{"formula": "interstitial H near the Si₃N₄/Al₀.₂₅Ga₀.₇₅N interfaces on both polar faces", "case": "0.1 Å deep in a-Si₃N₄ from interface 2 with the (0001̄) N face of Al₀.₂₅Ga₀.₇₅N, coordination 1 N (q = +1), 1 Si (q = -1)", "xc": "r2SCAN meta-GGA", "remark": "one site in one model; the H stays a proton, with its electrons on the stack's own atoms; the same calculation in HSE06 missed its lab check", "effective correlation energy U (negative for negative-U behavior), charge state 0 [eV]": -0.97}
{"formula": "interstitial O near the interface of amorphous HfO2 on monolayer WS2", "case": "0.1 Å into the monolayer WS2 from interface 1, bonded to 1 S at charge 0, bonded to 1 H + 1 Hf at charge -2", "xc": "HISS", "remark": "one site in one model; the defect moves or rebonds away from this site; its depth differs with its charge; the same calculation in HSE06 missed its lab check", "effective correlation energy U (negative for negative-U behavior), charge state -1 [eV]": -1.96}